{"compound": "Lu3MgZrN5", "space_group": "Cm", "system": "element: Mg", "method": "r2SCAN, harmonic", "RMS displacement of Mg along one axis at 298 K (r2SCAN) [angstrom]": 0.081}